First-principles data

TiN (titanium nitride) (Fm-3m, No. 225), tensile axis [111], superimposed isotropic tension held at 2 GPa, remaining stresses relaxed, with the hydrostatically expanded crystal as the stress and strain reference
functional: r²SCAN
remark: past the first instability in r2SCAN
distance between the Ti-N neighbours that the load stretches most (at 30% tensile strain): 2.308 Å
distance between the Ti-N neighbours that the load stretches most (at 32.5% tensile strain): 2.328 Å
distance between the Ti-N neighbours that the load stretches most (at 35% tensile strain): 2.350 Å
distance between the Ti-N neighbours that the load stretches most (at 37.5% tensile strain): 2.371 Å
distance between the Ti-N neighbours that the load stretches most (at 40% tensile strain): 2.393 Å
distance between the Ti-N neighbours that the load stretches most (at 42.5% tensile strain): 2.414 Å